Simulation summary

Compound  Functional  Total magnetic moment per atom [Bohr magnetons per atom]
Heusler InZrAu$_2$  DFT (r2SCAN)  0.00